CrFeAlSb (P21, #4); optB86b-vdW (remark: doubtful: the average over energy may be far from the value at the Fermi level itself, and can even change the other way); density of states within about 0.2 eV of the Fermi energy: 0.679 states/eV per atom; near-EF spin polarization: -21.22 %
α-Ti (P63/mmc, #194), (0001) in-plane biaxial strain of +2.4%; MEAM (force field); ΔE vs. the undeformed cell: 11.05 meV atom⁻¹; average in-plane stress (σxx + σyy)/2 (tensile > 0): 3.985 GPa
Hf2TiN3 (Immm, #71); PET-OMat-S (machine-learned potential); cell volume per atom: 11.1 A^3/atom
SnGeSeS3 (P1, #1), uniaxial strain ε = -1.5% along [001]; GW (G0W0 from PBE); calculated energy gap: 2.88 eV